Calculated properties

LaYZn2Ge2 (lanthanum yttrium zinc germanide) in P63/mmc, hexagonal by DFT (r2SCAN) → ⟨ε$_{2}$^inter⟩ (800–2500 nm) 16